PBEsol predicts that the (100) facet of Tl₄InBr₅ (#87) (15.5-Å-thick slab) has an ionization energy of 5.01 eV.
PBEsol+D3 predicts that the (010) facet of ordered Mg₀.₅Hg₀.₅S (#8) (8.2-Å-thick slab) has an ionization energy of 6.14 eV.
vdW-DF2 predicts that the (100) surface of CuIrS2 (P21/m) (11.8 Å film) has an ionization energy of 5.57 eV.
r2SCAN+D3(BJ)-ATM predicts that the (001) surface of BaTiO3 (C2/c) (8.9 Å film) has an ionization energy of 5.72 eV.
HISS predicts that a sheet of KSnFI₂ (#11) (2 ML) has an ionization energy of 6.28 eV.
r2SCAN+D3(BJ) gives the (010) facet of RbSiH₃ (#11) (13.4-Å-thick slab) an ionization energy of 4.01 eV.
LAK gives the (110) surface of half-Heusler ScNiSb (F-43m) (12.8 Å film) an ionization energy of 3.90 eV.
r2SCAN gives the (001) facet of RbO₄I (#88) (6.5-Å-thick slab) an ionization energy of 7.95 eV.
HSEsol predicts that the (001) facet of KFeCl₄ (#14) (14.6-Å-thick slab) (remark: doubtful: the run may have ended in a false, metastable or unconverged electronic or spin state) has an ionization energy of 8.60 eV.
HSE06 predicts that a (110) film of Tl₅BiTe₄ (thickness ≈ 9 Å, indices referred to the ordered cell, In substituted for the outermost Tl) has an ionization energy of 4.63 eV.
HSE06 predicts that the (110) facet of NaSrAs (#216) (15.1-Å-thick slab) has an ionization energy of 3.92 eV.
HSE06 gives the (001) facet of KLiCu₂Br₄ (#23) (4.2-Å-thick slab) an ionization energy of 6.46 eV.